First-principles data

At the BEEF-vdW against the same mixture level, AlMg2BiO6 in R3 (compare: mixture) shows a formation energy from competing phases (BEEF-vdW) of 61 meV per atom.

At the BEEF-vdW against the same mixture level, In3Pt2 in P-3m1 (compare: mixture) shows a formation energy from competing phases (BEEF-vdW) of 18 meV per atom.

According to BEEF-vdW against the same mixture, MoBe2ZnN4 in I-4 (compare: mixture) has a formation energy from competing phases (BEEF-vdW) of 61 meV per atom.

According to BEEF-vdW against the same mixture, B2H6 (diborane) in P21/c (compare: mixture) has a formation energy from competing phases (BEEF-vdW) of -5 meV per atom.

At the BEEF-vdW against the same mixture level, ZnSnF6 (zinc hexafluorostannate) in R-3 (compare: mixture) shows a formation energy from competing phases (BEEF-vdW) of -74 meV per atom.

According to BEEF-vdW against the same mixture, HSi2O3Br in P1 (compare: mixture) has a formation energy from competing phases (BEEF-vdW) of 25 meV per atom.

According to BEEF-vdW against the same mixture, Nb3Si in Cmcm (compare: mixture) has a formation energy from competing phases (BEEF-vdW) of 54 meV per atom.

According to BEEF-vdW against the same mixture, Cr2La3N6 in I4/mmm (compare: mixture) has a formation energy from competing phases (BEEF-vdW) of 69 meV per atom.

According to BEEF-vdW against the same mixture, Ta2Hf3Ge3C in P63/mcm (compare: mixture) has a formation energy from competing phases (BEEF-vdW) of -61 meV per atom.

At the BEEF-vdW against the same mixture level, kotulskite (palladium monotelluride) (compare: mixture) shows a formation energy from competing phases (BEEF-vdW) of 9 meV per atom.

At the BEEF-vdW against the same mixture level, Ga3Ti4 in P6/mmm (compare: mixture) shows a formation energy from competing phases (BEEF-vdW) of 27 meV per atom.

At the BEEF-vdW against the same mixture level, IrTh2Cl2 in P-3m1 (compare: mixture) shows a formation energy from competing phases (BEEF-vdW) of -24 meV per atom.